{"formula": "LaYAgAl", "sg": "P4mm", "case": "Pb substituting for Al, 1 in 8", "xc": "r²SCAN+SOC", "density of states N(E) averaged over approximately E_F ± 0.4 eV [states/eV per atom]": 0.654}
{"formula": "ScSrSb", "sg": "P4/nmm", "xc": "r²SCAN+SOC", "remark": "doubtful: it includes the strain energy of another functional's geometry", "ΔH_f [eV per atom]": -0.93}
{"formula": "SnTi4N2O", "sg": "P-6m2", "case": "(11-20) surface plane, slab thickness = 7.6 Å", "xc": "HISS", "remark": "doubtful: it includes the strain energy of another functional's geometry", "γ_surf [J/m2]": 1.73}
{"formula": "tetragonal BaTiO3", "sg": "P4mm", "case": "neutral Ti vacancy, 40-atom cell", "xc": "DFT-PBEsol", "net spin magnetisation per cell [μB]": 3.999, "largest local spin magnetic moment μ_spin [μB]": 0.472}
{"formula": "AlSr3O", "sg": "Pm-3m", "xc": "r²SCAN-L", "calculated E_gap [eV]": 0.00}
{"formula": "PbInTlCaBr6", "sg": "R3", "xc": "DFT-PBEsol", "ΔH_f [eV per atom]": -1.27}
{"formula": "CoTa2", "sg": "I4/mcm", "case": "(100) surface plane, slab thickness = 12.1 Å", "xc": "DFT-r2SCAN", "density of states N(E) averaged over approximately E_F ± 0.2 eV [states/eV per atom]": 0.969}
{"formula": "AlYN2", "sg": "Pna2_1", "xc": "DFT-r2SCAN", "average volume per atom [Å³/atom]": 13.7}
{"formula": "Ni2AgIn", "sg": "P-3m1", "case": "(10-10) surface, 5.8 Å film", "xc": "DFT-HSE06", "WF [eV]": 4.01}
{"formula": "MoTi3C3", "sg": "Cmcm", "case": "C-site S (S_C) (site 2 of 2), site fraction 1/12", "xc": "BEEF-vdW", "density of states N(E) averaged over approximately E_F ± 0.4 eV [states/eV per atom]": 0.438}
{"formula": "NbO", "sg": "Pm-3m", "case": "(110) surface, 3.9 Å film", "xc": "optB88-vdW", "WF [eV]": 3.42}
{"formula": "Ru", "sg": "R-3m", "case": "(0001) surface plane, slab thickness = 17.1 Å", "xc": "DFT-PBEsol", "WF [eV]": 5.13, "measured": "Ru (hcp, P63/mmc): work function 5.4 eV (single crystal, (0001) face)"}
{"formula": "CuNb2CS2", "sg": "P3m1", "xc": "DFT (LDA)", "calculated E_gap [eV]": 0.00}
{"formula": "Cu2NiSc3", "sg": "Cmmm", "case": "(010) surface plane, slab thickness = 13.4 Å", "xc": "DFT-HSE06", "WF [eV]": 3.44}
{"formula": "In7Co3", "sg": "Im-3m", "case": "neutral Co-on-In antisite (Co_In) (7-fold site), 40-atom simulation cell, In-rich chemical potentials", "xc": "PET-OMat-S (machine-learned potential)", "E_form [eV]": 0.98}
{"formula": "GaInAsP", "sg": "P1", "xc": "DFT-r2SCAN", "average volume per atom [Å³/atom]": 25.4}